First-principles data

Mg2Si (space group #225), (311) surface, film 22.9 angstroms in thickness by DFT-r2SCAN => VBM depth below vacuum 3.83 eV
majindeite (Mg2Mo3O8) by DFT-PBEsol (remark: doubtful: a label or description may not fit the structure that was computed) => ΔH_f -2.25 eV/atom
SrTl, (110) slab, ≈8-Å-thick layer by DFT-HSE06 => calculated bandgap energy 0.00 eV
Mg3Zr (space group #123), neutral native magnesium interstitial (Mg_i), 32-site supercell, μ_Zr at the Zr-rich limit by r2SCAN-L (remark: doubtful: it includes the strain energy of another functional's geometry) => defect formation enthalpy ΔH_f 2.29 eV